DFT results

At the rev-vdW-DF2 level, the elementary step HCOOH* → CHOH* + O* on EtCp-covered Ru(0001) (1.9 EtCp nm⁻²) (1.59 nm² cell) (remark: this method missed its lab check on clean surfaces' barriers; any barrier to entering the layer is left out) shows an energy of the transition state relative to the gas-phase reactant of -0.04 eV.